DFT results

With derived from HSE06, and from the study of doping limits (r²SCAN, against HSE06's band edges), we obtain for KAgTe (P4/nmm) an energy difference between the n-type and p-type doping limits of 1.29 eV.
With derived from HSE06+D3, and from the study of doping limits (r²SCAN, against HSE06's band edges), we obtain for LiGe<sub>2</sub>N<sub>3</sub> (Cmc2<sub>1</sub>) an energy difference between the n-type and p-type doping limits of 2.56 eV.